Computed values

Boltzmann equation in r2SCAN+U predicts that NiGe(BO₃)₂ (R-3) (temperature: 300) (remark: without scattering by spins) has a mean lattice thermal conductivity in r2SCAN+U at 300 K of 21.2 W/(m K), a lattice thermal conductivity in its worst direction at 300 K by the Boltzmann equation in r2SCAN+U of 17.09 W/(m K) and a ratio of the best direction's lattice thermal conductivity to the worst's at 300 K by the Boltzmann equation in r2SCAN+U of 1.36.
Boltzmann equation in r2SCAN+U gives Cu₄NiRh₂SnO₈ (P2/m) (temperature: 300) (remark: without scattering by spins) a mean lattice thermal conductivity in r2SCAN+U at 300 K of 30.7 W/(m K), a lattice thermal conductivity in its worst direction at 300 K by the Boltzmann equation in r2SCAN+U of 26.05 W/(m K) and a ratio of the best direction's lattice thermal conductivity to the worst's at 300 K by the Boltzmann equation in r2SCAN+U of 1.29.
Boltzmann equation in r2SCAN+U gives CuAuAl2O4 (P-6m2) (temperature: 300) a mean lattice thermal conductivity in r2SCAN+U at 300 K of 34.9 W/(m K), a lattice thermal conductivity in its worst direction at 300 K by the Boltzmann equation in r2SCAN+U of 25.77 W/(m K), a ratio of the best direction's lattice thermal conductivity to the worst's at 300 K by the Boltzmann equation in r2SCAN+U of 1.53, a mean width of the phonons, as a share of their frequency, at 300 K by the Boltzmann equation in r2SCAN+U of 1.32 % and a share of the lattice thermal conductivity that is tunnelling between modes at 300 K by the Boltzmann equation in r2SCAN+U of 0.57 %.
Boltzmann equation in r2SCAN+U gives layered perovskite Nd₂Ti₂O₇ (temperature: 300) a mean lattice thermal conductivity in r2SCAN+U at 300 K of 2.96 W/(m K), a lattice thermal conductivity in its worst direction at 300 K by the Boltzmann equation in r2SCAN+U of 2.02 W/(m K), a ratio of the best direction's lattice thermal conductivity to the worst's at 300 K by the Boltzmann equation in r2SCAN+U of 1.81, a mean width of the phonons, as a share of their frequency, in r2SCAN+U at 300 K of 2.6 % and a share of the lattice thermal conductivity that is tunnelling between modes at 300 K by the Boltzmann equation in r2SCAN+U of 24.40 %.
Boltzmann equation in r2SCAN+U predicts that 2H-AgCoO2 (P63/mmc) (temperature: 300) has a mean lattice thermal conductivity in r2SCAN+U at 300 K of 81.3 W/(m K), a lattice thermal conductivity in its worst direction at 300 K by the Boltzmann equation in r2SCAN+U of 44.48 W/(m K), a ratio of the best direction's lattice thermal conductivity to the worst's at 300 K by the Boltzmann equation in r2SCAN+U of 2.24, a mean width of the phonons, as a share of their frequency, at 300 K by the Boltzmann equation in r2SCAN+U of 0.39 % and a share of the lattice thermal conductivity that is tunnelling between modes at 300 K by the Boltzmann equation in r2SCAN+U of 0.09 %.
Boltzmann equation in r2SCAN+U predicts that LiCo₄AlO₈ (F-43m) (temperature: 300) has a mean lattice thermal conductivity in r2SCAN+U at 300 K of 76.3 W/(m K), a lattice thermal conductivity in its worst direction at 300 K by the Boltzmann equation in r2SCAN+U of 76.32 W/(m K), a ratio of the best direction's lattice thermal conductivity to the worst's at 300 K by the Boltzmann equation in r2SCAN+U of 1.00, a mean width of the phonons, as a share of their frequency, at 300 K by the Boltzmann equation in r2SCAN+U of 0.25 % and a share of the lattice thermal conductivity that is tunnelling between modes at 300 K by the Boltzmann equation in r2SCAN+U of 0.55 %.
Boltzmann equation in r2SCAN+U gives CuPt2GaO6 (C2/m) (temperature: 300) a mean lattice thermal conductivity in r2SCAN+U at 300 K of 38.3 W/(m K), a lattice thermal conductivity in its worst direction at 300 K by the Boltzmann equation in r2SCAN+U of 17.26 W/(m K), a ratio of the best direction's lattice thermal conductivity to the worst's at 300 K by the Boltzmann equation in r2SCAN+U of 3.02, a mean width of the phonons, as a share of their frequency, at 300 K by the Boltzmann equation in r2SCAN+U of 0.81 % and a share of the lattice thermal conductivity that is tunnelling between modes at 300 K by the Boltzmann equation in r2SCAN+U of 0.44 %.
Boltzmann equation in r2SCAN+U gives delafossite CuRhO₂ (R-3m) (temperature: 300) a mean lattice thermal conductivity in r2SCAN+U at 300 K of 72.1 W/(m K), a lattice thermal conductivity in its worst direction at 300 K by the Boltzmann equation in r2SCAN+U of 66.99 W/(m K), a ratio of the best direction's lattice thermal conductivity to the worst's at 300 K by the Boltzmann equation in r2SCAN+U of 1.11, a mean width of the phonons, as a share of their frequency, at 300 K by the Boltzmann equation in r2SCAN+U of 0.61 % and a share of the lattice thermal conductivity that is tunnelling between modes at 300 K by the Boltzmann equation in r2SCAN+U of 0.10 %.
Boltzmann equation in r2SCAN+U predicts that α-CuGaO₂ (temperature: 300) has a mean lattice thermal conductivity in r2SCAN+U at 300 K of 29.0 W/(m K), a lattice thermal conductivity in its worst direction at 300 K by the Boltzmann equation in r2SCAN+U of 23.45 W/(m K), a ratio of the best direction's lattice thermal conductivity to the worst's at 300 K by the Boltzmann equation in r2SCAN+U of 1.70, a mean width of the phonons, as a share of their frequency, at 300 K by the Boltzmann equation in r2SCAN+U of 1.86 % and a share of the lattice thermal conductivity that is tunnelling between modes at 300 K by the Boltzmann equation in r2SCAN+U of 0.53 %.
Boltzmann equation in r2SCAN+U predicts that Ni2FeF6 (P42/mnm) (temperature: 300) (remark: without scattering by spins) has a mean lattice thermal conductivity in r2SCAN+U at 300 K of 11.4 W/(m K), a lattice thermal conductivity in its worst direction at 300 K by the Boltzmann equation in r2SCAN+U of 10.11 W/(m K) and a ratio of the best direction's lattice thermal conductivity to the worst's at 300 K by the Boltzmann equation in r2SCAN+U of 1.38.
Boltzmann equation in r2SCAN+U gives InMoO3 (R-3) (temperature: 300) (remark: without scattering by spins) a mean lattice thermal conductivity in r2SCAN+U at 300 K of 15.7 W/(m K), a lattice thermal conductivity in its worst direction at 300 K by the Boltzmann equation in r2SCAN+U of 14.85 W/(m K) and a ratio of the best direction's lattice thermal conductivity to the worst's at 300 K by the Boltzmann equation in r2SCAN+U of 1.18.
Boltzmann equation in r2SCAN+U predicts that PtTiO₄ (Cmmm) (temperature: 300) has a mean lattice thermal conductivity in r2SCAN+U at 300 K of 28.7 W/(m K), a lattice thermal conductivity in its worst direction at 300 K by the Boltzmann equation in r2SCAN+U of 18.57 W/(m K), a ratio of the best direction's lattice thermal conductivity to the worst's at 300 K by the Boltzmann equation in r2SCAN+U of 2.61, a mean width of the phonons, as a share of their frequency, at 300 K by the Boltzmann equation in r2SCAN+U of 1.83 % and a share of the lattice thermal conductivity that is tunnelling between modes at 300 K by the Boltzmann equation in r2SCAN+U of 1.34 %.
Boltzmann equation in r2SCAN+U gives Nd3Ni2TaO9 (P21/c) (remark: without scattering by spins) a mean lattice thermal conductivity in r2SCAN+U at 300 K of 2.71 W/(m K).
Boltzmann equation in r2SCAN+U gives Na₂PbNiO₄ (C2/c) (temperature: 300) (remark: without scattering by spins) a mean lattice thermal conductivity in r2SCAN+U at 300 K of 3.80 W/(m K), a lattice thermal conductivity in its worst direction at 300 K by the Boltzmann equation in r2SCAN+U of 3.13 W/(m K) and a ratio of the best direction's lattice thermal conductivity to the worst's at 300 K by the Boltzmann equation in r2SCAN+U of 1.59.
Boltzmann equation in r2SCAN+U gives Zn3MoO4 (P-4m2) (temperature: 300) (remark: without scattering by spins) a mean lattice thermal conductivity in r2SCAN+U at 300 K of 17.5 W/(m K), a lattice thermal conductivity in its worst direction at 300 K by the Boltzmann equation in r2SCAN+U of 14.56 W/(m K) and a ratio of the best direction's lattice thermal conductivity to the worst's at 300 K by the Boltzmann equation in r2SCAN+U of 1.30.
Boltzmann equation in r2SCAN+U gives Ag2NiMnO4 (P2/m) (temperature: 300) (remark: without scattering by spins) a mean lattice thermal conductivity in r2SCAN+U at 300 K of 22.6 W/(m K), a lattice thermal conductivity in its worst direction at 300 K by the Boltzmann equation in r2SCAN+U of 16.30 W/(m K) and a ratio of the best direction's lattice thermal conductivity to the worst's at 300 K by the Boltzmann equation in r2SCAN+U of 1.68.